First-principles data

| Crystal | Symmetry | Functional | Result | expt. |
|---|---|---|---|---|
| Tl₃CuZn₂F₉ | C2/m, no. 12 | r2SCAN meta-GGA | sizes of spin moments (with spin-orbit coupling, Cu) 0.77 μB; net spin moment (with spin-orbit coupling) 1.00 μB per formula unit | - |
| PtC₁₀N₂H₈Cl₄ | P1̄, no. 2 | r²SCAN+rVV10 | bulk modulus 14 GPa | - |
| Sr₃Rh₂Au₂Ge₄ | Immm, no. 71 | r2SCAN meta-GGA | states at Fermi level with spin-orbit coupling 0.36 per eV per atom | - |
| CuAgAl₂ | P4/mmm, no. 123 | r2SCAN meta-GGA | resistivity times mean free path along worst axis 8.99 ×10⁻¹⁶ Ω m² | - |
| CuAl2Cr3Se8 | R3m | r2SCAN meta-GGA | electron density of states mass 3.0 m_e; effective density of conduction states at 300 K 1.3e+20 per cm³; distance to the next conduction band of its spin 0.03 eV; hole mass 1.2 m_e; hole density of states mass 2.0 m_e; effective density of valence states at 300 K 7e+19 per cm³ | - |
| Sr₃MnSi₂O₈ | P3̄m1, no. 164 | r²SCAN+U | mean Bader basin volume (Sr) 16.5 Å³; mean Bader basin volume (Mn) 9.2 Å³; mean Bader basin volume (Si) 2.8 Å³; mean Bader basin volume (O) 15.0 Å³ | - |
| VOF | P2/m, no. 10 | r²SCAN+U | energy above hull 44 meV/atom; density 4.34 g/cm³ | VOF (rutile, P42/mnm): density = 4.41 g/cm³ (X-ray density, X-ray cell) |
| Na₅TaS₄Br₂ | Amm2, no. 38 | r²SCAN+rVV10 | mean Bader basin volume (Na) 10.1 Å³; mean Bader basin volume (Ta) 14.7 Å³; mean Bader basin volume (S) 39.4 Å³; mean Bader basin volume (Br) 44.1 Å³ | - |
| PrBi₂O₄Br | P4/mmm, no. 123 | r²SCAN shifted to the HSE06 gap | refractive index at 589 nm (across c) 2.43; refractive index at 589 nm (along c) 2.29 | - |
| Ca₃LaCr₂Ti₂O₁₂ | P1, no. 1 | r²SCAN+U shifted to the HSE06 gap | refractive index at long wavelengths 2.69; electronic permittivity 7.21; refractive index at 589 nm 1.66; birefringence at long wavelengths 0.742; birefringence at 589 nm 1.224; onset of direct absorption at 1 per μm 1.49 eV | - |
| FeNiAl12 | Amm2 | r2SCAN meta-GGA | volume 14.8 Å³/atom | - |
| Zr₃Ni₆Si₂ | Im3̄m, no. 229 | r2SCAN meta-GGA | mean Bader charge (Zr) 1.41 e; mean Bader charge (Ni) -0.57 e; mean Bader charge (Si) -0.41 e | - |